First-principles data

Formula & Case & Functional & Remark & Result \\
\hline
reaction Ru(EtCp)(dmpd)* → Ru(CH3C(CH2)CHC(CH2)CH2)(EtCp)* + H* on Ru(10-15) precovered with 5.9 CO per nm² & 1.69 nm² cell, dmpd: 2,4-dimethylpentadienyl & harmonic transition-state theory on r2SCAN+rVV10//rev-vdW-DF2 & the same calculation in rev-vdW-DF2 missed its lab check on clean surfaces' barriers; may be too fast, as any rise to the separated fragments isn't counted & log10 of the forward rate constant in s⁻¹ (200 °C) 6.8; log10 of the forward rate constant in s⁻¹ (300 °C) 7.9; log10 of the forward rate constant in s⁻¹ (400 °C) 8.7 \\
SiH3CH3* → CH3* + SiH3* step on Si-terminated Mo3Si(110) already holding 3.0 CO* per nm² & surface cell area 1.35 nm² & harmonic transition-state theory on r2SCAN+rVV10//rev-vdW-DF2 & the same calculation in rev-vdW-DF2 missed its lab check on clean surfaces' barriers & log10 of the forward rate constant in s⁻¹ (200 °C) 3.5; log10 of the forward rate constant in s⁻¹ (300 °C) 5.0; log10 of the forward rate constant in s⁻¹ (400 °C) 6.1; log10 of the backward rate constant in s⁻¹ (300 °C, per site at unit coverages) 5.1; log10 of the reaction probability per collision from the gas (300 °C, if the layer doesn't block it) 0.0 \\
SiH4* dissociation to SiH3* and H* on the Co/Si-terminated CoSi(100) surface at a preadsorbed PF3 coverage of 4.3 nm⁻² & surface cell area 1.17 nm² & harmonic transition-state theory on RPBE//rev-vdW-DF2 & - & log10 of the forward rate constant in s⁻¹ (200 °C) 11.2; log10 of the forward rate constant in s⁻¹ (300 °C) 11.5; log10 of the forward rate constant in s⁻¹ (400 °C) 11.7; log10 of the backward rate constant in s⁻¹ (300 °C, per site at unit coverages) 12.7; log10 of the reaction probability per collision from the gas (300 °C, if the layer doesn't block it) -2.6 \\
the reaction Cu(hfac)(cod)* → Cu(cyclo[CCH2CH2CHCHCH2CH2CH])(hfac)* + H* on Al-terminated θ-CuAl2(001) precovered with 3.8 C2H5 per nm² & 1.83 nm² cell, cod: 1,5-cyclooctadiene, hfac: hexafluoroacetylacetonate & harmonic transition-state theory on RPBE//rev-vdW-DF2 & the layer rearranges into a higher form than its reference, and a lower one may exist; an adsorbed state may be short-lived; it may split as it lands; the barrier may be too high, as the path starts above the reactants' lowest state; the surface itself rearranges; may be too fast, as any rise to the separated fragments isn't counted; the reactant is unbound in this method, so this means little & log10 of the forward rate constant in s⁻¹ (200 °C) -6.4; log10 of the forward rate constant in s⁻¹ (300 °C) -3.1; log10 of the forward rate constant in s⁻¹ (400 °C) -0.8 \\
SiH2Cl2* → SiHCl2* + H* on NbSi2(10-12), Si-terminated, 7.8 CH3O nm⁻² precoverage & surface cell area 1.53 nm² & harmonic transition-state theory on RPBE//rev-vdW-DF2 & the surface itself rearranges; an adsorbed state may be short-lived; it may split as it lands; the saddle has no imaginary mode on a rigid slab; the layer rearranges into a higher form than its reference, and a lower one may exist; the reactant is unbound in this method, so this means little & log10 of the forward rate constant in s⁻¹ (200 °C) -18.4; log10 of the forward rate constant in s⁻¹ (300 °C) -13.4; log10 of the forward rate constant in s⁻¹ (400 °C) -9.9 \\
reaction Ni(acac)2* + H* → Ni(acac)* + Hacac* on Al-terminated Ni2Al3(10-11) & Hacac: acetylacetone (enol), acac: acetylacetonate & harmonic transition-state theory on optB88-vdW//rev-vdW-DF2 & the same calculation in rev-vdW-DF2 missed its lab check on barriers; a much lower path may exist; only an estimate, as no saddle converged & log10 of the forward rate constant in s⁻¹ (200 °C, per site at unit coverages) -21.4; log10 of the forward rate constant in s⁻¹ (300 °C, per site at unit coverages) -15.4; log10 of the forward rate constant in s⁻¹ (400 °C, per site at unit coverages) -11.1; log10 of the backward rate constant in s⁻¹ (300 °C, per site at unit coverages) -17.3 \\
the reaction Cu(Me-amd)* → Cu(CH3NC(CH3)NCH2)* + H* on Al/Cu-terminated η2-CuAl(001) (axes b < c < a) & Me-amd: N,N'-dimethylacetamidinate & harmonic transition-state theory on RPBE//rev-vdW-DF2 & the barrier may be too low, as DFT didn't follow the whole path & log10 of the forward rate constant in s⁻¹ (200 °C) -0.3; log10 of the forward rate constant in s⁻¹ (300 °C) 2.0; log10 of the forward rate constant in s⁻¹ (400 °C) 3.7; log10 of the backward rate constant in s⁻¹ (300 °C, per site at unit coverages) 2.6; log10 of the reaction probability per collision from the gas (300 °C) 0.0 \\
the reaction Rh(MeCp)(chd)* → Rh(cyclo[CH2CHCHCHCHCH])(MeCp)* + H* on Rh(111) precovered with 7.6 O per nm² & 1.57 nm² cell, chd: 1,3-cyclohexadiene & harmonic transition-state theory on optB88-vdW//rev-vdW-DF2 & the same calculation in rev-vdW-DF2 missed its lab check on clean surfaces' barriers; includes a transfer of charge that depends on the cell, and is probably overstated; the layer has a lower arrangement that the search missed; the layer rearranges into a higher form than its reference, and a lower one may exist; the search may have missed a lower arrangement of the layer; may be too fast, as any rise to the separated fragments isn't counted & log10 of the forward rate constant in s⁻¹ (200 °C) 6.1; log10 of the forward rate constant in s⁻¹ (300 °C) 7.2; log10 of the forward rate constant in s⁻¹ (400 °C) 8.0 \\